formula & system & theory & remark & ΔΔE_ads vs. clean surface (positive = weaker binding) [eV] \\
\hline
COOH adsorbed on Ru(10-15) precovered with 0.6 cymene per nm² & 1.69 nm² cell, cymene: p-cymene & optB88-vdW//rev-vdW-DF2 & the same calculation in rev-vdW-DF2 missed its lab check on clean surfaces; the search may have missed a lower arrangement of the layer; the clean surface's cell may differ in width & -0.05 \\
NH2 adsorbed on Ir(211) precovered with 1.6 (Cp) per nm² & 1.82 nm² cell & RPBE//rev-vdW-DF2 & the same calculation in rev-vdW-DF2 missed its lab check on clean surfaces; the clean surface's cell may differ in width & 0.22 \\
Mo((CH3)3CN)2Cl2 adsorbed on Mo(110) precovered with 9.1 NH per nm² & 1.75 nm² cell & RPBE//rev-vdW-DF2 & the same calculation in rev-vdW-DF2 missed its lab check on clean surfaces; the layer rearranges into a higher form than its reference, and a lower one may exist; an adsorbed state may be short-lived; it may split as it lands; the layer has a lower arrangement that the search missed & 2.82 \\
Si₂H₆ on the N(CH₃)₂-modified NbSi₂(101̄2) slab (silicon termination, initial N(CH₃)₂ surface density 3.9 per nm²) & cell cross-section 1.53 nm^2 & RPBE//rev-vdW-DF2 & the same calculation in rev-vdW-DF2 missed its lab check on clean surfaces; the layer rearranges into a higher form than its reference, and a lower one may exist; an adsorbed state may be short-lived; it may split as it lands & 1.15 \\